Crystal & Method & O coverage [ML] \\
\hline
O/Co(0001) (50 L O$_{2}$ at 300 K) & kinetic Monte Carlo on r2SCAN (VASP, hop ceiling: 0.1) & 0.35 \\